First-principles data

At the HSE06+D3(BJ) level, carbon bisulfide [Cmce] (at 1.5 GPa) (remark: doubtful: it includes the strain energy of another functional's geometry) shows an enthalpy relative to the P42/mnm structure of -20.32 meV/atom.

At the DFT (LDA) level, CTe2 [P41212] (at 2 GPa) (remark: doubtful: it includes the strain energy of another functional's geometry) shows an enthalpy relative to the P42/mnm structure of -361.4 meV/atom.

At the vdW-DF2 level, carbon diselenide [P42/mnm] (at 3 GPa, initial structure P41212) (remark: doubtful: it includes the strain energy of another functional's geometry) shows an enthalpy relative to the P42/mnm structure of 2.45 meV/atom.